Calculated properties

Formula; Space group; Functional; Mean electron effective mass [m_e]
Ba₂SrCaTe₄; P2/m; TM; 0.37